First-principles data

r²SCAN run on Na-Cd compound Na2Cd11 in Pm-3, No. 200 finished: density ρ = 7.20 g cm⁻³, energy relative to the most stable decomposition products = -3 meV per atom, crystal binding energy relative to isolated atoms = 1.17 eV per atom, density of states at the Fermi level = 0.28 per eV per atom
r²SCAN run on S2I2 in Aea2, No. 41 finished: density ρ = 3.18 g cm⁻³, crystal binding energy relative to isolated atoms = 2.01 eV per atom